tetragonal YNi$_{2}$P$_{2}$ (yttrium nickel phosphide) (I4/mmm), r2SCAN structure | r²SCAN + spin-orbit coupling + Boltzmann transport with a constant mean free path (remark: not checked against measurements) | three-axis average of the transverse orbital MR at a field-mean free path product of 100 T nm: 0.61 % | three-axis average of the transverse orbital MR at a field-mean free path product of 1000 T nm: 17 % | relative resistivity change from orbital motion in a longitudinal magnetic field, averaged over three axes at Bℓ = 100 T nm: 0.47 % | relative resistivity change from orbital motion in a longitudinal magnetic field, averaged over three axes at Bℓ = 1000 T nm: 13 %
hexagonal CsC$_{8}$ (cesium carbide) (P6/mmm), r2SCAN structure | PBEsol + Boltzmann transport with a constant mean free path (remark: not checked against measurements) | three-axis average of the transverse orbital MR at a field-mean free path product of 100 T nm: 0.70 % | three-axis average of the transverse orbital MR at a field-mean free path product of 1000 T nm: 30 % | relative resistivity change from orbital motion in a longitudinal magnetic field, averaged over three axes at Bℓ = 100 T nm: 0.61 % | relative resistivity change from orbital motion in a longitudinal magnetic field, averaged over three axes at Bℓ = 1000 T nm: 16 %
orthorhombic YIrGe$_{2}$ (yttrium iridium germanide) (Immm), r2SCAN structure, axes a < b < c | PBEsol + Boltzmann transport with a constant mean free path (remark: not checked against measurements) | three-axis average of the transverse orbital MR at a field-mean free path product of 100 T nm: 2.5 % | three-axis average of the transverse orbital MR at a field-mean free path product of 1000 T nm: 55 % | relative resistivity change from orbital motion in a longitudinal magnetic field, averaged over three axes at Bℓ = 100 T nm: 1.1 % | relative resistivity change from orbital motion in a longitudinal magnetic field, averaged over three axes at Bℓ = 1000 T nm: 21 %
hexagonal La-Au-Sn compound LaAuSn (P6$_{3}$mc), r2SCAN structure | r²SCAN + spin-orbit coupling + Boltzmann transport with a constant mean free path (remark: not checked against measurements; its Fermi surface is small, so slight doping could change this greatly) | three-axis average of the transverse orbital MR at a field-mean free path product of 100 T nm: 2.7 % | three-axis average of the transverse orbital MR at a field-mean free path product of 1000 T nm: 100 % | relative resistivity change from orbital motion in a longitudinal magnetic field, averaged over three axes at Bℓ = 100 T nm: 0.52 % | relative resistivity change from orbital motion in a longitudinal magnetic field, averaged over three axes at Bℓ = 1000 T nm: 10 %